We ran r2SCAN+rVV10 on Au2SbAsTe2 (space group Cc, monoclinic) (temperature: 300) and found that its lattice thermal conductivity along the c axis at 300 K (BTE, r2SCAN) is 3.19 W m⁻¹ K⁻¹.
We ran r2SCAN on cubic spinel Zn2GeO4 (space group Fd-3m) (temperature: 300) and found that its lattice thermal conductivity along the c axis at 300 K (BTE, r2SCAN) is 11.00 W m⁻¹ K⁻¹.
We ran r2SCAN on Al2H3F3 (space group R32, rhombohedral) (temperature: 300) and found that its lattice thermal conductivity along the c axis at 300 K (BTE, r2SCAN) is 23.62 W m⁻¹ K⁻¹.
We ran r2SCAN+rVV10 on InGa2N3 (space group Imm2, orthorhombic) (temperature: 300) and found that its lattice thermal conductivity along the c axis at 300 K (BTE, r2SCAN) is 77.09 W m⁻¹ K⁻¹ and its ΔκL/κL from natural to isotopically pure composition (r2SCAN+vdW, 300 K) is 9.5 %.